DFT results

According to RPBE//rev-vdW-DF2, MoOCl3 adsorbed on Mo(110) precovered with 3.6 C2H5 per nm² (1.12 nm² cell) (remark: the same calculation in rev-vdW-DF2 missed its lab check on clean surfaces; it may split as it lands; an adsorbed state may be short-lived) has a shift in adsorption energy vs. the clean surface (positive if weaker) of 1.14 eV.
At the rev-vdW-DF2 level, HCO on Rh(211) in the presence of preadsorbed acac (1.7 ligands/nm²) (1.78 nm² cell, acac: acetylacetonate) (remark: this method missed its lab check on clean surfaces; the clean surface's cell may differ in width) shows a shift in adsorption energy vs. the clean surface (positive if weaker) of -0.01 eV.
At the RPBE//rev-vdW-DF2 level, CH₃CH₂O/Ru(0001) precovered with hfac at a density of 1.3 nm⁻² (1.59 nm² cell, hfac: hexafluoroacetylacetonate) (remark: the same calculation in rev-vdW-DF2 missed its lab check on clean surfaces; the clean surface's cell may differ in width) shows a shift in adsorption energy vs. the clean surface (positive if weaker) of -0.18 eV.